First-principles data

SnNiLi(10-12) [P63/mmc] by learned potential, on a structure that it relaxed and DFT didn't -> adsorption energy of H by a learned potential, on a structure that it relaxed and DFT didn't -0.36 eV
ordered Cs0.25K0.75 [P63/mmc] by DFT-r2SCAN -> formation energy 0.01 eV per atom
Ga3Pt2 [R-3m] by r2SCAN+rVV10 -> net magnetic moment 0.00 μB per atom
ordered Hg0.2Zn0.8S(120) [I-4] by DFT-r2SCAN -> ionization potential 6.21 eV
ScCsS2 [P3121] by DFT-r2SCAN -> formation energy -1.86 eV per atom
Zn16CdCa7Sb16 [C2/m] by HSEsol -> density 5.69 g/cm³, energy above competing phases 13 meV/atom
CuAu6Al2 [Fmmm] by DFT-r2SCAN -> formation energy -0.23 eV per atom
LiPrSiO4 [I-4] by DFT-r2SCAN -> formation energy -3.15 eV per atom